According to scalar-relativistic MP2, an isolated P⁰–Nb⁰ atom pair (lowest-energy electronic solution found, head-on encounter, energy as E<sub>CM</sub>) (remark: not checked against measurements) has a distance of closest approach r<sub>0</sub> at E = 3000 eV of 0.3549 Å.

At the scalar-relativistic ωB97M-V level, an isolated Ta⁰–Bi⁰ atom pair (lowest-energy electronic solution found, head-on encounter, energy as E<sub>CM</sub>) (remark: not checked against measurements) shows a distance of closest approach r<sub>0</sub> at E = 300 eV of 1.037 Å, a distance of closest approach r<sub>0</sub> at E = 1000 eV of 0.786 Å and a distance of closest approach r<sub>0</sub> at E = 3000 eV of 0.592 Å.

At the scalar-relativistic PBE0 level, an isolated Li⁰–Al⁰ atom pair (lowest-energy electronic solution found, head-on encounter, energy as E<sub>CM</sub>) (remark: not checked against measurements) shows a distance of closest approach r<sub>0</sub> at E = 1 eV of 1.789 Å, a distance of closest approach r<sub>0</sub> at E = 3 eV of 1.524 Å, a distance of closest approach r<sub>0</sub> at E = 10 eV of 1.143 Å, a distance of closest approach r<sub>0</sub> at E = 30 eV of 0.832 Å, a distance of closest approach r<sub>0</sub> at E = 100 eV of 0.576 Å and a distance of closest approach r<sub>0</sub> at E = 300 eV of 0.3738 Å.

According to scalar-relativistic MP2, an isolated pair of neutral Kr and Ru atoms (lowest electronic state found, head-on collision, by centre-of-mass energy) (remark: not checked against measurements) has a distance of closest approach r<sub>0</sub> at E = 3 eV of 1.949 Å, a distance of closest approach r<sub>0</sub> at E = 10 eV of 1.671 Å, a distance of closest approach r<sub>0</sub> at E = 30 eV of 1.415 Å, a distance of closest approach r<sub>0</sub> at E = 100 eV of 1.139 Å, a distance of closest approach r<sub>0</sub> at E = 300 eV of 0.900 Å and a distance of closest approach r<sub>0</sub> at E = 1000 eV of 0.647 Å.

According to scalar-relativistic Hartree-Fock, an isolated Al⁰–Mn⁰ atom pair (lowest-energy electronic solution found, head-on encounter, energy as E<sub>CM</sub>) (remark: not checked against measurements) has a distance of closest approach r<sub>0</sub> at E = 3 eV of 1.933 Å, a distance of closest approach r<sub>0</sub> at E = 10 eV of 1.530 Å, a distance of closest approach r<sub>0</sub> at E = 30 eV of 1.200 Å, a distance of closest approach r<sub>0</sub> at E = 100 eV of 0.911 Å, a distance of closest approach r<sub>0</sub> at E = 300 eV of 0.664 Å and a distance of closest approach r<sub>0</sub> at E = 1000 eV of 0.436 Å.

At the scalar-relativistic LDA level, an isolated pair of neutral Mg and Kr atoms (lowest electronic state found, head-on collision, by centre-of-mass energy) (remark: not checked against measurements) shows a distance of closest approach r<sub>0</sub> at E = 1 eV of 2.333 Å, a distance of closest approach r<sub>0</sub> at E = 3 eV of 1.970 Å, a distance of closest approach r<sub>0</sub> at E = 10 eV of 1.613 Å, a distance of closest approach r<sub>0</sub> at E = 30 eV of 1.304 Å, a distance of closest approach r<sub>0</sub> at E = 100 eV of 0.959 Å and a distance of closest approach r<sub>0</sub> at E = 300 eV of 0.706 Å.

According to scalar-relativistic ωB97M-V, an isolated P⁰–Ge⁰ atom pair (lowest-energy electronic solution found, head-on encounter, energy as E<sub>CM</sub>) (remark: not checked against measurements) has a distance of closest approach r<sub>0</sub> at E = 1 eV of 1.616 Å, a distance of closest approach r<sub>0</sub> at E = 3 eV of 1.550 Å, a distance of closest approach r<sub>0</sub> at E = 10 eV of 1.408 Å, a distance of closest approach r<sub>0</sub> at E = 30 eV of 1.204 Å, a distance of closest approach r<sub>0</sub> at E = 100 eV of 0.928 Å and a distance of closest approach r<sub>0</sub> at E = 300 eV of 0.702 Å.

At the scalar-relativistic r2SCAN level, an isolated S⁰–Lu⁰ atom pair (lowest-energy electronic solution found, head-on encounter, energy as E<sub>CM</sub>) (remark: not checked against measurements) shows a distance of closest approach r<sub>0</sub> at E = 1000 eV of 0.573 Å and a distance of closest approach r<sub>0</sub> at E = 3000 eV of 0.4047 Å.

According to scalar-relativistic r2SCAN, an isolated Ti⁰–Lu⁰ atom pair (lowest-energy electronic solution found, head-on encounter, energy as E<sub>CM</sub>) (remark: not checked against measurements; r2SCAN's free Ti atom has a configuration that isn't the lowest in CCSD(T)) has a distance of closest approach r<sub>0</sub> at E = 1 eV of 1.882 Å, a distance of closest approach r<sub>0</sub> at E = 3 eV of 1.741 Å, a distance of closest approach r<sub>0</sub> at E = 10 eV of 1.533 Å, a distance of closest approach r<sub>0</sub> at E = 30 eV of 1.309 Å and a distance of closest approach r<sub>0</sub> at E = 100 eV of 1.049 Å.

According to scalar-relativistic MP2, an isolated Y⁰–Nb⁰ atom pair (lowest-energy electronic solution found, head-on encounter, energy as E<sub>CM</sub>) (remark: not checked against measurements; far from CCSD(T), as second order isn't enough) has a distance of closest approach r<sub>0</sub> at E = 10 eV of 1.583 Å.

According to scalar-relativistic MP2, an isolated Ge⁰–Zr⁰ atom pair (lowest-energy electronic solution found, head-on encounter, energy as E<sub>CM</sub>) (remark: not checked against measurements) has a distance of closest approach r<sub>0</sub> at E = 1 eV of 1.857 Å, a distance of closest approach r<sub>0</sub> at E = 3 eV of 1.764 Å, a distance of closest approach r<sub>0</sub> at E = 10 eV of 1.598 Å, a distance of closest approach r<sub>0</sub> at E = 100 eV of 1.092 Å, a distance of closest approach r<sub>0</sub> at E = 300 eV of 0.841 Å and a distance of closest approach r<sub>0</sub> at E = 1000 eV of 0.615 Å.

At the scalar-relativistic LDA level, an isolated pair of neutral Ga and Ge atoms (lowest electronic state found, head-on collision, by centre-of-mass energy) (remark: not checked against measurements) shows a distance of closest approach r<sub>0</sub> at E = 1000 eV of 0.574 Å and a distance of closest approach r<sub>0</sub> at E = 3000 eV of 0.3999 Å.